DFT results

With PBEsol+U+V, we obtain for α-AgF2 (Pbca) (element: Ag) an average linear-response Hubbard U of 6.81 eV, a mean linear-response V (metal–ligand) of 1.03 eV and a d-state share of the valence band edge calculated with PBEsol+U+V of 25 %. With PBEsol+U+V, we obtain for FeMgRb2F6 (I4/mmm) (element: Fe) an average linear-response Hubbard U of 6.54 eV, a mean linear-response V (metal–ligand) of 1.49 eV and a d-state share of the valence band edge calculated with PBEsol+U+V of 83 %. Calculations on zircon-type yttrium chromate(V) (element: Cr) with PBEsol+U+V yield an average linear-response Hubbard U of 6.87 eV, a mean linear-response V (metal–ligand) of 1.46 eV and a d-state share of the valence band edge calculated with PBEsol+U+V of 32 %. With PBEsol+U+V, we obtain for TcTiO4 (Cmmm) (element: Tc) an average linear-response Hubbard U of 5.04 eV, a mean linear-response V (metal–ligand) of 1.29 eV and a d-state share of the valence band edge calculated with PBEsol+U+V of 28 %. With PBEsol+U+V, we obtain for ferrous pyrophosphate (C2/m) (element: Fe) an average linear-response Hubbard U of 7.45 eV, a mean linear-response V (metal–ligand) of 1.03 eV and a d-state share of the valence band edge calculated with PBEsol+U+V of 26 %. With PBEsol+U+V, we obtain for MnNaRb2Cl6 (I4/m) (element: Mn) an average linear-response Hubbard U of 6.76 eV, a mean linear-response V (metal–ligand) of 0.56 eV and a d-state share of the valence band edge calculated with PBEsol+U+V of 3 %. With PBEsol+U+V, we obtain for PtMnO4 (I41md) (element: Mn) an average linear-response Hubbard U of 7.66 eV, a mean linear-response V (metal–ligand) of 1.34 eV and a d-state share of the valence band edge calculated with PBEsol+U+V of 19 %. Calculations on MoIBr2 (Cmcm) (element: Mo) with PBEsol+U+V yield an average linear-response Hubbard U of 3.53 eV, a mean linear-response V (metal–ligand) of 0.14 eV and a d-state share of the valence band edge calculated with PBEsol+U+V of 13 %. Calculations on IrBrF5 (P-1) (element: Ir) with PBEsol+U+V yield an average linear-response Hubbard U of 4.72 eV, a mean linear-response V (metal–ligand) of 1.21 eV and a d-state share of the valence band edge calculated with PBEsol+U+V of 19 %. Calculations on VCaHO2 (P4/mmm) (element: V) with PBEsol+U+V yield an average linear-response Hubbard U of 5.95 eV, a mean linear-response V (metal–ligand) of 1.45 eV and a d-state share of the valence band edge calculated with PBEsol+U+V of 24 %. Calculations on VLaOS2 (Pnma) (element: V) with PBEsol+U+V yield an average linear-response Hubbard U of 5.79 eV, a mean linear-response V (metal–ligand) of 0.54 eV and a d-state share of the valence band edge calculated with PBEsol+U+V of 1 %. Calculations on calcite-type vanadium borate (R-3c) (element: V) with PBEsol+U+V yield an average linear-response Hubbard U of 6.07 eV, a mean linear-response V (metal–ligand) of 1.03 eV and a d-state share of the valence band edge calculated with PBEsol+U+V of 28 %. With PBEsol+U+V, we obtain for CoVO3 (Pnma) (element: Co) an average linear-response Hubbard U of 7.95 eV, a mean linear-response V (metal–ligand) of 0.96 eV and a d-state share of the valence band edge calculated with PBEsol+U+V of 19 %. With PBEsol+U+V, we obtain for LiCr2O4 (Pmc21) (element: Cr) an average linear-response Hubbard U of 7.33 eV, a mean linear-response V (metal–ligand) of 1.33 eV and a d-state share of the valence band edge calculated with PBEsol+U+V of 26 %. Calculations on NiCsO2 (C2/c) (element: Ni) with PBEsol+U+V yield an average linear-response Hubbard U of 8.94 eV, a mean linear-response V (metal–ligand) of 1.22 eV and a d-state share of the valence band edge calculated with PBEsol+U+V of 5 %. With PBEsol+U+V, we obtain for V2CoO4 (I41/amd) (element: V) an average linear-response Hubbard U of 5.85 eV, a mean linear-response V (metal–ligand) of 0.98 eV and a d-state share of the valence band edge calculated with PBEsol+U+V of 54 %. Calculations on NaMn2F5 (P-1) (element: Mn) with PBEsol+U+V yield an average linear-response Hubbard U of 5.45 eV, a mean linear-response V (metal–ligand) of 0.98 eV and a d-state share of the valence band edge calculated with PBEsol+U+V of 52 %. Calculations on MnFeAsO6 (P-421m) (element: Fe) with PBEsol+U+V yield an average linear-response Hubbard U of 6.41 eV, a mean linear-response V (metal–ligand) of 1.19 eV and a d-state share of the valence band edge calculated with PBEsol+U+V of 5 %. Calculations on CoMoO5P (C2/c) (element: Mo) with PBEsol+U+V yield an average linear-response Hubbard U of 4.54 eV, a mean linear-response V (metal–ligand) of 1.07 eV and a d-state share of the valence band edge calculated with PBEsol+U+V of 50 %. Calculations on nickel sesquioxide (R-3) (element: Ni) with PBEsol+U+V yield an average linear-response Hubbard U of 9.77 eV, a mean linear-response V (metal–ligand) of 1.32 eV and a d-state share of the valence band edge calculated with PBEsol+U+V of 12 %. With PBEsol+U+V, we obtain for MnCuSeI (P4/nmm) (element: Mn) an average linear-response Hubbard U of 5.20 eV, a mean linear-response V (metal–ligand) of 0.13 eV and a d-state share of the valence band edge calculated with PBEsol+U+V of 50 %. With PBEsol+U+V, we obtain for zinc-blende CoO (F-43m) (element: Co) an average linear-response Hubbard U of 7.28 eV, a mean linear-response V (metal–ligand) of 1.03 eV and a d-state share of the valence band edge calculated with PBEsol+U+V of 32 %. With PBEsol+U+V, we obtain for VNbSr2O6 (I4/m) (element: V) an average linear-response Hubbard U of 6.31 eV, a mean linear-response V (metal–ligand) of 1.42 eV and a d-state share of the valence band edge calculated with PBEsol+U+V of 38 %. Calculations on MgFeS2O8 (C2/m) (element: Fe) with PBEsol+U+V yield an average linear-response Hubbard U of 7.76 eV, a mean linear-response V (metal–ligand) of 1.12 eV and a d-state share of the valence band edge calculated with PBEsol+U+V of 4 %. With PBEsol+U+V, we obtain for α-CrSr2O4 (element: Cr) an average linear-response Hubbard U of 7.07 eV, a mean linear-response V (metal–ligand) of 1.51 eV and a d-state share of the valence band edge calculated with PBEsol+U+V of 2 %. With PBEsol+U+V, we obtain for Li2FeSiO4 (I212121) (element: Fe) an average linear-response Hubbard U of 7.10 eV, a mean linear-response V (metal–ligand) of 1.09 eV and a d-state share of the valence band edge calculated with PBEsol+U+V of 32 %. Calculations on Fe7Ge4O16 (P2/m) (element: Fe) with PBEsol+U+V yield an average linear-response Hubbard U of 6.90 eV, a mean linear-response V (metal–ligand) of 0.90 eV and a d-state share of the valence band edge calculated with PBEsol+U+V of 17 %. With PBEsol+U+V, we obtain for Fe3Li4F12 (P1) (element: Fe) an average linear-response Hubbard U of 5.50 eV, a mean linear-response V (metal–ligand) of 1.15 eV and a d-state share of the valence band edge calculated with PBEsol+U+V of 79 %. With PBEsol+U+V, we obtain for MnNiAc2O6 (R-3) (element: Mn) an average linear-response Hubbard U of 7.35 eV, a mean linear-response V (metal–ligand) of 0.92 eV and a d-state share of the valence band edge calculated with PBEsol+U+V of 8 %. With PBEsol+U+V, we obtain for La2CuSnO6 (P21/c) (element: Cu) an average linear-response Hubbard U of 9.35 eV, a mean linear-response V (metal–ligand) of 0.76 eV and a d-state share of the valence band edge calculated with PBEsol+U+V of 8 %. With PBEsol+U+V, we obtain for MnNiK2Cl6 (P21/c) (element: Ni) an average linear-response Hubbard U of 6.77 eV, a mean linear-response V (metal–ligand) of 0.35 eV and a d-state share of the valence band edge calculated with PBEsol+U+V of 6 %. Calculations on lithium manganese(III) oxide (P21/c) (element: Mn) with PBEsol+U+V yield an average linear-response Hubbard U of 6.92 eV, a mean linear-response V (metal–ligand) of 0.98 eV and a d-state share of the valence band edge calculated with PBEsol+U+V of 26 %.